At the DFT (PBEsol) level, a (111)-oriented SnFe₃ surface in Pm3̄m (6.5 Å thick film) shows a largest spin moment on one atom of 2.371 μB.
According to hybrid DFT (HSE06), PdRh₄ in Immm (remark: doubtful: a missing or small moment may come from starting with too little spin, or none) has a volume of 14 Å³/atom.
According to PET-OMAD-S (machine-learned potential), the (010) surface of W2B3 in Imm2 (12.3 Å film) has a surface energy of 3.4 J/m2.
According to LMBJ, a substitutional Hg impurity at the Al site (Hg_{Al}) (6-fold site) in mullite-type Al₄Bi₂O₉ (1-in-8 replacement) has a calculated widest gap near the Fermi level of 2.004 eV and a calculated gap between filled and empty levels of 0.657 eV.
At the optPBE-vdW level, the (001) surface of ScPtAl in Pnma (7.5 Å film) shows a density of states within about 0.2 eV of the Fermi level of 0.648 states/eV per atom.
At the DFT (r2SCAN) level, Ti substituting for Zr in Ruddlesden-Popper Ba2ZrO4 in I4/mmm (1 in 5) shows a lattice constant a of 4.156 Å, a lattice constant c of 13.46 Å, a mean distance from the doped site to its 6 nearest neighbours of 1.999 Å and a change in volume per atom of -2.026 %.
At the DFT (r2SCAN) level, Pt₂Y₇Se₂ in Imm2 shows a density of states within about 0.4 eV of the Fermi level of 0.745 states/eV per atom.
According to AM05, a (110)-oriented Cu₅Au₄Ni surface in P4/mmm (8.2 Å thick film) (remark: doubtful: it includes the strain energy of another functional's geometry) has a surface energy of 1.7 J/m2.